Sc4AsS4 [I4/m, tetragonal] by WC -> calculated electronic band gap 0.00 eV
SrTiN2O8 [C2/c, monoclinic], (100) in-plane biaxial strain of -3.6% by DFT-HSE06 -> calculated electronic band gap 3.83 eV
Ga7AlAs2Sb6 [Pm, monoclinic], (001) in-plane biaxial strain of +0.8% by DFT-r2SCAN -> unit-cell parameter a 8.604 Å, lattice parameter b 4.302 Å, unit-cell edge length c 11.92 Å, ρ 5.252 g/cc, mean nearest-neighbor separation 2.574 Å, shortest center-to-vertex distance in the Sb coordination polyhedron 2.614 Å
Ga2Al2As3Sb [R3m, rhombohedral] by DFT-r2SCAN -> transverse elastic wave velocity in the polycrystal 2.993 km s⁻¹, θD from elastic constants 340.8 K
LiO2I [Cmcm, orthorhombic] by rev-vdW-DF2 (remark: doubtful) -> directionally averaged hole effective mass (harmonic mean) 1.742 mₑ
Pb3S2Te [C2/c, monoclinic] by DFT-HSE06 -> ΔEf -0.48 eV/atom
phosphorus oxybromide [Pmn21, orthorhombic] by PBEsol+D3(BJ) -> calculated electronic band gap 3.43 eV
MgGeO3 [P21/m], at 3 GPa by rev-vdW-DF2 -> CBM effective mass 0.36 mₑ
SbN9 [R-3], at 1 GPa by HSE06+D3 -> V/N 14.1 Å3/atom
tantalum phosphide [I41md, tetragonal], under uniaxial strain of +1.6% in the [110] direction by LAK -> strain energy 5.079 meV/atom, applied uniaxial stress (σ > 0 for tension) 6.114 GPa
MgGa6Al [P4/mmm, tetragonal], under 5 GPa by PET-OMat-S (machine-learned potential) -> V/N 17.0 Å3/atom
C5H3Cl2HgI2As [C2/c] by rVV10 -> CBM effective mass 0.92 mₑ
Pt2Ni2AgRu3 [P1, triclinic] by DFT-PBEsol (remark: doubtful: it relaxed to a cell whose proportions differ from the given one's by over 8%) -> calculated electronic band gap 0.00 eV
Cs2SnCl4I2 [I4/mmm, tetragonal] by DFT-PBEsol -> lowest Γ-point phonon frequency excluding acoustic modes (imaginary reported as negative) 16.25 cm⁻¹, optical reflectance for 589 nm light 14.29 %, RI at 589 nm 2.188, imaginary refractive index (589 nm) 0.219, RI at 193 nm 2.172, imaginary refractive index (193 nm) 0.998
Ag2ZnCl4 [Fmm2] by DFT-HSE06 (remark: doubtful: it includes the strain energy of another functional's geometry) -> energy relative to the I-4 ordering -8.465 meV/atom
CuGa2AsSe2 [I-4m2, tetragonal] by EV93 (remark: doubtful: the gap is so narrow that the bands may be inverted) -> directionally averaged hole effective mass (harmonic mean) 0.148 mₑ